Simulation summary

cleavage of the Si–Ge bond by aqueous F⁻ in the SiH(GeH₃)(SiH₃)-GeH₃ cluster model of SiGe, 3 extra explicit H2O, [etchant] = 1 M, associative alternative to the lowest pathway found / ωB97M-V/C-PCM//B3LYP-D4 (remark: this method missed its lab check; rough, as a constrained structure stands in for a saddle; ωB97M-V's barriers for Ge and SiGe are far above those from measured etch rates) / Gibbs energy barrier at 25 °C (largest rise from the reactants or any minimum reached first) 83.4 kJ/mol
Si-O bond-breaking reaction of the SiON model cluster Si(OSiH₃)₂(NH₂)-OSiH₃ by acid hydrolysis with H₃O⁺ as the aqueous etchant, microsolvated by 3 extra waters, 1 mol/L etchant, associative route / ωB97M-V/SMD//B3LYP-D4 (remark: this method missed its lab check) / Gibbs energy barrier at 25 °C (largest rise from the reactants or any minimum reached first) 27.3 kJ/mol / log10 of the Eyring rate per bond in s⁻¹ (25 °C, 1 mol/L of etchant) 8.0 / log10 of the second-order Eyring rate constant per bond in L mol⁻¹ s⁻¹ (25 °C, dilute limit) 8.0
the aqueous cleavage of the Si-Si bond of Si(SiH3)2(OH)-SiH3 (a cluster model of silicon) by water, 4 further explicit waters, in pure water, an alternative to the lowest path found, associative path / PBE0-D3(BJ)/SMD//B3LYP-D4 (remark: this method missed its lab check) / Gibbs energy barrier at 25 °C (largest rise from the reactants or any minimum reached first) 103.5 kJ/mol
aqueous cleavage of the Si-Si bond of Si(SiH3)(NH2)(OH)-SiH3 (a cluster model of silicon with nitrogen) by OH⁻, microsolvated by 3 extra waters, 1 mol/L etchant, associative route / ωB97M-V/C-PCM//B3LYP-D4 (remark: this method missed its lab check) / Gibbs energy barrier at 25 °C (largest rise from the reactants or any minimum reached first) 44.4 kJ/mol / log10 of the Eyring rate per bond in s⁻¹ (25 °C, 1 mol/L of etchant) 5.0
hydrolysis of the Si–O bond in the SiO₂ cluster model Si(OH)₃-OSiH₃ by H2O in aqueous solution, 1 further explicit water, in pure water, an alternative to the lowest path found, associative path / PBE0-D3(BJ)/SMD//B3LYP-D4 (remark: this method missed its lab check) / Gibbs energy barrier at 25 °C (largest rise from the reactants or any minimum reached first) 112.3 kJ/mol
the aqueous cleavage of the Si-O bond of Si(OH)3-OCH3 (a cluster model of deposited SiO2) by water, 3 further explicit waters, in pure water, an alternative to the lowest path found, associative path / PBE0-D3(BJ)/SMD//B3LYP-D4 (remark: this method missed its lab check) / Gibbs energy barrier at 25 °C (largest rise from the reactants or any minimum reached first) 86.3 kJ/mol
Si–O bond cleavage in the silicon oxynitride cluster model Si(OSiH₃)₂(NH₂)-OSiH₃ by HF together with H₃O⁺ in aqueous solution, reactants plus 3 explicit H2O, preformed etchant complex conc. 1 M, associative mechanism / LC-ωPBE-D3(BJ)/SMD//B3LYP-D4 (remark: this method missed its lab check; probably overstates the barrier, as another protonated group would leave first) / Gibbs energy barrier at 25 °C (largest rise from the reactants or any minimum reached first) 40.6 kJ/mol / log10 of the Eyring rate per bond in s⁻¹ (25 °C, 1 mol/L of preassociated etchant) 5.7
aqueous cleavage of the Ti-N bond of Ti(OH)3-NHTi(OH)3 (a cluster model of the oxidised surface of a nitride of Ti) by HF2⁻ with NH4⁺, pathway with the new ligand coordinating to the metal first, 3 additional explicit waters, preformed etchant complex at 1 mol/L / PBE0-D3(BJ)/SMD//B3LYP-D4 (remark: this method missed its lab check; the metal has fewer neighbors than in many solids, so may react far more easily than its film; the metal may hold too few waters; ωB97M-V's barriers on metals are below measured ones; forms with a further bridge, which can be much lower, were left out) / Gibbs energy barrier at 25 °C (largest rise from the reactants or any minimum reached first) 30.2 kJ/mol / log10 of the Eyring rate per bond in s⁻¹ (25 °C, 1 mol/L of preassociated etchant) 7.5
the aqueous oxidation of the Si-Si bond of SiH-Si across the dimer of a nine-atom cage cut from Si(100) and capped with H (a cluster model of silicon) by HO2⁻, 3 further explicit waters, etchant at 1 mol/L, multistep oxidation / PBE0-D3(BJ)/SMD//B3LYP-D4 (remark: this method missed its lab check) / Gibbs energy barrier at 25 °C (largest rise from the reactants or any minimum reached first) 37.9 kJ/mol / log10 of the Eyring rate per bond in s⁻¹ (25 °C, 1 mol/L of etchant) 6.2
Zr–N bond-breaking reaction of Zr(OH)₃-NH₂ (a cluster representing an oxidized zirconium nitride surface) with F⁻ in water, extra explicit waters: 3, etchant: 1 M, path: new group binds to the metal first / ωB97M-V/C-PCM//B3LYP-D4 (remark: this method missed its lab check; the metal has fewer neighbors than in many solids, so may react far more easily than its film; the metal may hold too few waters; ωB97M-V's barriers on metals are below measured ones) / Gibbs energy barrier at 25 °C (largest rise from the reactants or any minimum reached first) 48.4 kJ/mol / log10 of the Eyring rate per bond in s⁻¹ (25 °C, 1 mol/L of etchant) 4.3
aqueous Si–N cleavage in a silicon nitride cluster model (ring Si(NH₂)₂NH(SiH₂NH), site Si(NH₂)₂-NH, etching species OH⁻), microsolvated by 3 extra waters, 1 mol/L etchant, associative route / ωB97M-V/C-PCM//B3LYP-D4 (remark: this method missed its lab check; ωB97M-V's Si-N barriers are far below those from measured etch rates) / Gibbs energy barrier at 25 °C (largest rise from the reactants or any minimum reached first) 53.0 kJ/mol / log10 of the Eyring rate per bond in s⁻¹ (25 °C, 1 mol/L of etchant) 3.5
water attack facilitated by H₂SO₄(aq) on the SiN_x model cluster Si(NH₂)₂F-NHSiH₃ with rupture of the Si–N bond, reactants plus 3 explicit H2O, preformed etchant complex conc. 1 M, associative mechanism / PBE0-D3(BJ)/SMD//B3LYP-D4 (remark: this method missed its lab check; probably overstates the barrier, as another protonated group would leave first; ωB97M-V's Si-N barriers are far below those from measured etch rates) / Gibbs energy barrier at 25 °C (largest rise from the reactants or any minimum reached first) 69.2 kJ/mol / log10 of the Eyring rate per bond in s⁻¹ (25 °C, 1 mol/L of preassociated etchant) 0.7
HF-mediated Ge–O bond scission in the GeO₂ model cluster GeCl₂(OH)-OGeH₃ in water, microsolvated by 3 extra waters, 1 mol/L etchant, associative route / ωB97M-V/SMD//B3LYP-D4 (remark: this method missed its lab check; the vibrations don't confirm a saddle) / Gibbs energy barrier at 25 °C (largest rise from the reactants or any minimum reached first) 40.9 kJ/mol / log10 of the Eyring rate per bond in s⁻¹ (25 °C, 1 mol/L of etchant) 5.6 / log10 of the second-order Eyring rate constant per bond in L mol⁻¹ s⁻¹ (25 °C, dilute limit) 5.6
aqueous oxidation of the Si-Si bond of SiF-Si at a corner of a ten-atom cage cut from silicon and capped with H, as on a (111) face (a cluster model of silicon) by HO2⁻, pathway other than the lowest located, oxidation via two or more elementary steps, 3 additional waters treated explicitly, 1 molar etchant / PBE0-D3(BJ)/SMD//B3LYP-D4 (remark: this method missed its lab check) / Gibbs energy barrier at 25 °C (largest rise from the reactants or any minimum reached first) 73.1 kJ/mol
the aqueous cleavage of the Si-N bond of Si(OH)-NH at a corner of the cage Si4(NH)6, whose other corners bear H (a cluster model of silicon nitride) by water (helped by H3PO4), 3 further explicit waters, etchant at 1 mol/L, associative path / r²SCAN-D4/SMD//B3LYP-D4 (remark: this method missed its lab check; ωB97M-V's Si-N barriers are far below those from measured etch rates) / Gibbs energy barrier at 25 °C (largest rise from the reactants or any minimum reached first) 52.7 kJ/mol / log10 of the Eyring rate per bond in s⁻¹ (25 °C, 1 mol/L of etchant) 3.6
nucleophilic cleavage by F⁻ of the Si–N bond in the Si(NH₂)₂(OH)-NHSiH₃ cluster model of Si3N4 in aqueous media, microsolvated by 3 extra waters, 1 mol/L etchant, associative route / DLPNO-CCSD(T)/CBS//B3LYP-D4 plus ωB97M-V/SMD solvation (remark: this method missed its lab check; ωB97M-V's Si-N barriers are far below those from measured etch rates) / Gibbs energy barrier at 25 °C (largest rise from the reactants or any minimum reached first) 75.2 kJ/mol / log10 of the Eyring rate per bond in s⁻¹ (25 °C, 1 mol/L of etchant) -0.4